r2SCAN+rVV10 run on Si(100)-(2×1), with one H on each dimer atom, reaction Si-H* + Ru(PhEt)(Et-chd) → Si-Ru(Et-chd)(PhEt·H)* (Ru(PhEt)(Et-chd) = (1-ethyl-1,4-cyclohexadiene)(ethylbenzene)ruthenium), 1.18 nm² cell (remark: crowded by its periodic images) finished: H–C separation at the saddle point for the bond that forms = 1.67 angstrom, Ru–Si separation at the saddle point for the bond that forms = 2.47 angstrom, Si–H separation at the saddle point for the bond that breaks = 2.57 angstrom, lower bound on the saddle-point imaginary frequency = 689 cm-1
r2SCAN+rVV10 run on otherwise H-passivated 4H-SiC(000-1), reaction CH3* → CH2* + H* (decomposition of an adsorbed fragment; the group's H moves to a surface C atom that is two bonds from its site) at two neighbouring top atoms (C-CH3 and bare C), in-plane supercell area 0.98 nm² finished: R(H-C) in the transition-state geometry, new bond = 1.46 angstrom, R(C-H) in the transition-state geometry, bond broken = 1.47 angstrom, minimum possible magnitude of the imaginary frequency at the saddle point = 1905 cm-1
r2SCAN+rVV10 run on amorphous Al2O3 with 7.2 OH per 100 Å² of surface, reaction C4H7O2* + H* → C3H8 + CO2* at a full inhibitor layer of butanoic acid (bound by nPrCOOH + OH* → C4H7O2* + H2O; 4.5 per nm²), in-plane cell area 1.11 nm² (remark: one patch of a glass that a learned potential made; the slab has a lower form) finished: H–C separation at the saddle point for the bond that forms = 1.32 angstrom, C-C distance at the transition state, for a bond that the reaction breaks = 1.97 angstrom, O–H separation at the saddle point for the bond that breaks = 1.40 angstrom, lower bound on the saddle-point imaginary frequency = 1134 cm-1
r2SCAN+rVV10 run on hydroxylated monoclinic HfO2(001), with 7.6 bridging OH per nm², reaction O-H* + AlMe2(OiPr) → O-AlMe(OiPr)* + CH4 (first ligand exchange), A_cell = 1.06 nm² finished: saddle-point distance R(H···C) of the bond formed in the reaction = 1.26 angstrom, saddle-point distance R(Al···O) of the bond formed in the reaction = 1.76 angstrom, saddle-point distance R(O···H) of the bond broken in the reaction = 1.40 angstrom, saddle-point distance R(Al···C) of the bond broken in the reaction = 2.17 angstrom, lower limit on νi of the TS imaginary mode = 614 cm-1
r2SCAN+rVV10 run on amorphous SiO2 with 4.1×10¹⁴ OH/cm², reaction O-H* + SiMe3Cl → O-SiMe2Cl* + CH4 (first ligand exchange), in-plane supercell area 1.45 nm² (remark: one patch of a glass that a learned potential made) finished: R(H-C) in the transition-state geometry, new bond = 1.52 angstrom, R(Si-O) in the transition-state geometry, new bond = 1.82 angstrom, R(O-H) in the transition-state geometry, bond broken = 1.10 angstrom, R(Si-C) in the transition-state geometry, bond broken = 2.11 angstrom, minimum possible magnitude of the imaginary frequency at the saddle point = 915 cm-1
r2SCAN+rVV10 run on clean (0001) surface of ruthenium, reaction C5H7O2* + H2O → Hacac + OH* at a full inhibitor layer of acetylacetone (enol) (bound by Hacac → C5H7O2* + ½ H2; 2.5 per nm²), in-plane cell area 1.57 nm² finished: H–C separation at the saddle point for the bond that forms = 1.41 angstrom, O–H separation at the saddle point for the bond that breaks = 1.18 angstrom, C-Ru interatomic distance at the TS geometry (min. of 4 bonds broken in the reaction) = 2.11 angstrom, longest of the 4 scissile C–Ru bond lengths in the TS geometry = 3.66 angstrom, shorter of the two scissile oxygen–ruthenium bond distances at the transition state = 2.20 angstrom, oxygen–ruthenium distance in the transition state for the longer of the two such bonds broken in the reaction = 2.24 angstrom
r2SCAN+rVV10 run on a-WO3 surface (4.1 OH nm⁻²) representing the native oxide of tungsten, reaction O-H* + Ru(tmm)(CO)3 → O-Ru(CO)3(tmm·H)* (Ru(tmm)(CO)3 = tricarbonyl(trimethylenemethane)ruthenium), in-plane cell area 1.46 nm² (remark: one patch of a glass that a learned potential made) finished: H–C separation at the saddle point for the bond that forms = 1.31 angstrom, Ru–O separation at the saddle point for the bond that forms = 3.24 angstrom, O–H separation at the saddle point for the bond that breaks = 1.41 angstrom, lower bound on the saddle-point imaginary frequency = 808 cm-1, zero-point correction to the activation energy measured from the separated reactants = -0.11 eV
r2SCAN+rVV10 run on native copper oxide modeled as Cu2O(100) with 5.6 bridging OH nm⁻², reaction O-H* + Ru(C6H6)(chd) → O-Ru(chd)(C6H6·H)* (Ru(C6H6)(chd) = (benzene)(1,3-cyclohexadiene)ruthenium), in-plane cell area 1.43 nm² finished: H–C separation at the saddle point for the bond that forms = 1.33 angstrom, Ru–O separation at the saddle point for the bond that forms = 2.20 angstrom, O–H separation at the saddle point for the bond that breaks = 1.32 angstrom, lower bound on the saddle-point imaginary frequency = 1172 cm-1
r2SCAN+rVV10 run on otherwise unpassivated AlAs(110) surface, reaction AsH3(g) + CH3* → AsH2* + CH4(g) (exchange with a surface group; the molecule's H atom bonds to the surface group's C atom, and the rest of the molecule stays on the surface) at a surface Al atom, neighbouring As capped by H, 1.36 nm² simulation cell finished: R(H-C) in the transition-state geometry, new bond = 1.52 angstrom, R(As-H) in the transition-state geometry, bond broken = 1.83 angstrom, R(Al-C) in the transition-state geometry, bond broken = 2.10 angstrom, minimum possible magnitude of the imaginary frequency at the saddle point = 1149 cm-1
r2SCAN+rVV10 run on otherwise unpassivated GaN(11-20) surface, reaction H2(g) + C2H5* → H* + C2H6(g) (exchange with a surface group; the molecule's H atom bonds to the surface group's C atom, and the rest of the molecule stays on the surface) at a surface Ga atom, neighbouring N capped by H, 1.14 nm² simulation cell finished: R(H-C) in the transition-state geometry, new bond = 1.53 angstrom, TS bond length of the H–H bond that is cleaved = 0.98 angstrom, R(Ga-C) in the transition-state geometry, bond broken = 2.15 angstrom, minimum possible magnitude of the imaginary frequency at the saddle point = 1033 cm-1
r2SCAN+rVV10 run on Ge(100)-(2×1) with one OH and one H per dimer, all OH on the same side of the dimer row, reaction O-H* + GaMe3 → O-GaMe2* + CH4 (first ligand exchange), in-plane supercell area 1.28 nm² finished: R(H-C) in the transition-state geometry, new bond = 1.45 angstrom, R(Ga-O) in the transition-state geometry, new bond = 2.04 angstrom, R(O-H) in the transition-state geometry, bond broken = 1.20 angstrom, R(Ga-C) in the transition-state geometry, bond broken = 2.18 angstrom, minimum possible magnitude of the imaginary frequency at the saddle point = 1216 cm-1
r2SCAN+rVV10 run on amorphous TiO2 with 4.1 OH per 100 Å² of surface, reaction O-H* + Ru(PhEt)(Et-chd) → O-Ru(Et-chd)(PhEt·H)* (Ru(PhEt)(Et-chd) = (1-ethyl-1,4-cyclohexadiene)(ethylbenzene)ruthenium), in-plane cell area 1.46 nm² (remark: one patch of a glass that a learned potential made; the saddle covers only part of the step) finished: H–C separation at the saddle point for the bond that forms = 1.14 angstrom, Ru–O separation at the saddle point for the bond that forms = 3.32 angstrom, O–H separation at the saddle point for the bond that breaks = 1.87 angstrom, lower bound on the saddle-point imaginary frequency = 89 cm-1